DFT results

With r2SCAN+D3, we obtain for the (01-14) surface of VSb₂I₂ (P-3m1) a surface energy γ of 0.4 J/m2.

With DFT-r2SCAN, we obtain for the (10-12) surface of ThOsAlH2 (P63/mmc) a surface energy γ of 1.3 J/m2.

With r2SCAN+rVV10, we obtain for the (113) surface of CsSnTe2 (P4/nmm) (remark: perhaps lowered by a distortion) a surface energy γ of 0.2 J/m2.

Calculations on the (001) surface of BeSe (P42/mnm) with DFT-r2SCAN yield a surface energy γ of 0.5 J/m2.

With DFT-r2SCAN, we obtain for the (210) surface of beta-Mn-type Mo₃Al₂C a surface energy γ of 2.4 J/m2.

Calculations on the (102) surface of chalcopyrite CuAlS₂ (I-42d) with DFT-r2SCAN yield a surface energy γ of 0.7 J/m2.

With DFT-r2SCAN, we obtain for the (02-21) surface of CaSmAlSiO6 (R3) a surface energy γ of 1.4 J/m2.

Calculations on the (0001) surface of Nb₂W₇C₈O₂ (R3m) with DFT-r2SCAN yield a surface energy γ of 2.9 J/m2.

Calculations on the (10-1) surface of LiSrLaTeO₆ (Pc) with DFT-r2SCAN yield a surface energy γ of 1.0 J/m2.

Calculations on the (103) surface of Al₂CTe (I-42d) with DFT-r2SCAN yield a surface energy γ of 1.1 J/m2.

Calculations on the (0001) surface of TlSnSbO6 (P312) (another cut) with DFT-r2SCAN (remark: may be polar) yield a surface energy γ of 1.5 J/m2.

Calculations on the (41-50) surface of LuTa₃Re₃Os (R-3m) with DFT-r2SCAN yield a surface energy γ of 3.1 J/m2.

Calculations on the (001) surface of Hf₉AlSi₄ (Fmmm) with DFT-r2SCAN yield a surface energy γ of 1.9 J/m2.

With DFT-r2SCAN, we obtain for the (001) surface of K₂NbO₃Cl (I4mm) (remark: may be polar) a surface energy γ of 0.5 J/m2.

With DFT-r2SCAN, we obtain for the (10-12) surface of TiBeSi (P6₃/mmc) a surface energy γ of 2.2 J/m2.

Calculations on the (111) surface of AuGaAl (F-43m) with DFT-r2SCAN yield a surface energy γ of 1.0 J/m2.

With DFT-r2SCAN, we obtain for the (331) surface of IrInSn (F-43m) a surface energy γ of 1.0 J/m2.

Calculations on the (101) surface of Zr₅In₇Al₅Sn₃ (F222) with DFT (LDA) yield a surface energy γ of 1.2 J/m2.

Calculations on the (310) surface of Y₂Co₃Al₉ (Cmcm) (without spin polarization) with DFT-r2SCAN yield a surface energy γ of 1.7 J/m2.

Calculations on the (20-21) surface of ReAu₅Bi₃Sb₉ (P-3) with DFT-r2SCAN yield a surface energy γ of 0.6 J/m2.

Calculations on the (10-10) surface of Zr₁₉Te₂₁ (P31m) with DFT-r2SCAN yield a surface energy γ of 0.9 J/m2.

With DFT-r2SCAN, we obtain for the (001) surface of Pd₃B₂ (Pbcn) a surface energy γ of 1.3 J/m2.

With DFT-r2SCAN, we obtain for the (10-1) surface of Hg₂CdZnS₄ (P2) a surface energy γ of 0.4 J/m2.

With DFT-r2SCAN, we obtain for the (010) surface of Ir₂Cu₃Ge₂ (Ibam) a surface energy γ of 1.1 J/m2.

With r2SCAN+rVV10, we obtain for the (010) surface of GdAg12Cd12Ga11Te36 (Cm) a surface energy γ of 0.3 J/m2.

Calculations on the (11-26) surface of ZrFe₃ (R-3m) with DFT-r2SCAN yield a surface energy γ of 2.4 J/m2.

With DFT-r2SCAN, we obtain for the (2-1-12) surface of LaHfSbO₆ (P312) a surface energy γ of 1.1 J/m2.

With DFT-r2SCAN, we obtain for the (110) surface of Ag₂₃InS₈Br₈ (C2) (remark: perhaps lowered by a distortion) a surface energy γ of 0.2 J/m2.

With DFT-r2SCAN, we obtain for the (0001) surface of HfPd₃ (P6₃/mmc) a surface energy γ of 1.6 J/m2.

With DFT-r2SCAN, we obtain for the (100) surface of Sr₁₂RuGe₃H₆O₄ (Im-3) a surface energy γ of 1.0 J/m2.

With DFT-r2SCAN, we obtain for the (100) surface of A15 Mo₃Ge a surface energy γ of 2.5 J/m2.

With r2SCAN+rVV10, we obtain for the (10-10) surface of Ba₂La₃Pd₉P₇ (P-6) (another cut of the same face) a surface energy γ of 1.1 J/m2.